First-principles data

Calculations on a surface Ga atom (bonded to 3 O, and to C of the adsorbate; 1.8 Å below the adsorbate-free surface's top heavy atom) beside intact adsorbed C2H4 on clean amorphous InGaZnO₄ (adsorbed at an areal density of 0.86/nm²) with HSE06 ΔSCF on r2SCAN+rVV10 geometries (remark: its lab check passed, but had no case like this; one small patch, and a learned potential made the glass; its calibration, in a metal, may not carry over; a bond of the surface opens) yield an EB(Ga 2p3/2) (adsorbate-free surface E_vac = 0, calibrated to one experimental line) of 1122.76 eV.
Calculations on a surface Ga atom (bonded to 3 N, and to N of the adsorbate; 1.8 Å below the adsorbate-free surface's top heavy atom) beside the adsorbed product of the step NH2* + aniline → NHPh* + NH3 on GaN(10-10) slab with each top Ga terminated by a single NH₂ and each top N by a single H (adsorbed at an areal density of 1.01/nm²) with r2SCAN ΔSCF on r2SCAN+rVV10 geometries (remark: its lab check passed, but had no case like this; its calibration, in a metal, may not carry over; the product may have lower forms) yield an EB(Ga 2p3/2) (adsorbate-free surface E_vac = 0, calibrated to one experimental line) of 1121.13 eV.